According to vdW-DF2, SrLaAg₂P₂ (P3̄m1, No. 164) (remark: doubtful: it includes the strain energy of another functional's geometry) has an energy of formation of -0.74 eV/atom.
At the vdW-DF3-opt1 level, Sn₉C (R3m, No. 160) shows an energy of formation of 0.37 eV/atom.
According to r²SCAN+SOC, ZrNb₂C₂ (Immm, No. 71) has an energy of formation of -0.79 eV/atom.
At the DFT (LDA) level, TaTi₃ (I4/mmm, No. 139) shows an energy of formation of 0.09 eV/atom.
According to OFR2, Hf₃Al₅B (R32, No. 155) has an energy of formation of -0.23 eV/atom.
According to DFT-PBEsol, Ta₂Ti₂C₃ (R3m, No. 160) has an energy of formation of -0.72 eV/atom.
At the DFT-r2SCAN level, Sc₂InY₂N₅ (I4mm, No. 107) shows an energy of formation of -1.58 eV/atom.
According to HSE06+D3(BJ), BaAl2SnO6 (P-3m1) (remark: doubtful: it includes the strain energy of another functional's geometry) has an energy of formation of -2.40 eV/atom.
According to PET-MAD-S 1.6 (machine-learned potential), CdInGaSe₂Te₂ (C2, No. 5) has an energy of formation of -0.62 eV/atom.
According to DFT-r2SCAN, ordered Cd₀.₅Zn₀.₅Al₀.₅In₁.₅O₄ (R3m, No. 160) has an energy of formation of -1.88 eV/atom.
At the optB88-vdW level, ordered Ti₄Zn₀.₅Cd₀.₅ (Cmmm, No. 65) (remark: doubtful: it includes the strain energy of another functional's geometry) shows an energy of formation of -0.03 eV/atom.
According to DFT-HSE06, ordered In₀.₅Ga₀.₅Sb (P3m1, No. 156) (remark: doubtful: it includes the strain energy of another functional's geometry) has an energy of formation of -0.22 eV/atom.
At the DFT-r2SCAN level, SrAl₂SiSn (P3m1, No. 156) shows an energy of formation of -0.31 eV/atom.
At the SevenNet-l3i5 (machine-learned potential) level, Rh₃Al (P4/mbm, No. 127) shows an energy of formation of -0.52 eV/atom.
At the r²SCAN+rVV10 level, Sn₃Ge₃Se₂Te₄ (Cm, No. 8) shows an energy of formation of -0.20 eV/atom.
At the DFT-HSE06 level, Bi₂Ga₂AlSb₅ (R3m, No. 160) shows an energy of formation of 0.00 eV/atom.